A Ge dopant on a B site (Ge_B) (next to 3 N) in B₅N₄As [No. 44] (1 of 25 replaced) was studied in AM05, where its N(E) within ~0.4 eV of E_F equals 0.048 states/eV per atom.

Within DFT (r2SCAN), a neutral missing N atom (v_N) in ScZr₂InN [No. 123] (30 atoms per supercell) is found to have a N(E) within ~0.4 eV of E_F of 0.653 states/eV per atom.

AuPb3 [I-42m] was studied in DFT (r2SCAN), where its N(E) within ~0.4 eV of E_F equals 0.465 states/eV per atom.

Within WC, a neutral missing Ca atom (v_Ca) (12-fold site) in Ca₆ZnAl [No. 12] (32 atoms per supercell) is found to have a N(E) within ~0.4 eV of E_F of 0.869 states/eV per atom.

Within DFT (r2SCAN), a Zr dopant on a Hf site (Zr_Hf) (9-fold site) in Hf₃Ni₂Ge₃ [No. 63] (x_Zr = 8.33%) is found to have a N(E) within ~0.4 eV of E_F of 0.499 states/eV per atom.

Sc₂Ir [No. 227] was studied in TM, where its N(E) within ~0.4 eV of E_F equals 0.803 states/eV per atom.

Within DFT (PBEsol), a neutral Ti vacancy (site 1 of 2) in HfZrTi2Si8 [Pmm2] (48-atom cell) is found to have a N(E) within ~0.4 eV of E_F of 0.257 states/eV per atom.

La₂PdPtSi₂ [No. 7] was studied in DFT (PBEsol), where its N(E) within ~0.4 eV of E_F equals 0.674 states/eV per atom and its LaPdSi–LaPtSi mixing energy (I41md endmembers as reference) equals -2.268 meV per atom.

N substituting for S (site 2 of 5) in Hf2TaS5Te [P1] (1 in 20) was studied in rVV10, where its N(E) within ~0.4 eV of E_F equals 0.328 states/eV per atom.

Within hybrid DFT (HSE06), Ba₃Zn₂Sn₂Pb₂ [No. 8] is found to have a N(E) within ~0.4 eV of E_F of 0.209 states/eV per atom and a Ba₃Zn₂Sn₄–Ba₃Zn₂Pb₄ mixing energy (C2/m endmembers as reference) of 5.612 meV per atom.

Bi substituting for Sn (site 5 of 5) in Sn5Ge3Si4 [Pm] (1 in 10) was studied in r2SCAN+rVV10+SOC, where its N(E) within ~0.4 eV of E_F equals 0.182 states/eV per atom.

Within r2SCAN+SOC, a neutral Y vacancy (next to 3 Sb and 3 Te) in Y6Sb2AsTe3 [P-1] (36-atom cell) is found to have a N(E) within ~0.4 eV of E_F of 0.320 states/eV per atom.

An Al dopant on a Zn site (Al_Zn) (4-fold site) in Ba₂AgZn₃Sb₄ [No. 21] (1 of 9 replaced) was studied in DFT (r2SCAN) (remark: doubtful: the cells may differ in a second way, such as a distortion that only some of them made, so their differences needn't come from the stated change), where its N(E) within ~0.4 eV of E_F equals 0.228 states/eV per atom.

Within r2SCAN+SOC, neutral P on the Al site (P_Al) (6-fold site) in Ba₅Al₅P [No. 187] (44 atoms per supercell) is found to have a N(E) within ~0.4 eV of E_F of 0.417 states/eV per atom.

Within r2SCAN+SOC, a Bi dopant on a Sn site (Bi_Sn) in Nb₄SnC₂P [No. 187] (1 of 4 replaced) is found to have a N(E) within ~0.4 eV of E_F of 0.423 states/eV per atom.

Within DFT (r2SCAN), a neutral missing Se atom (v_Se) (5-fold site) in Sc₆ZrSe₈ [No. 139] (30 atoms per supercell) is found to have a N(E) within ~0.4 eV of E_F of 0.511 states/eV per atom.